Compound	Symmetry	Theory	Remark	Zone-center LO phonon frequency [cm⁻¹]
HgCl	I4/mmm	B3LYP	the highest of several in any direction	294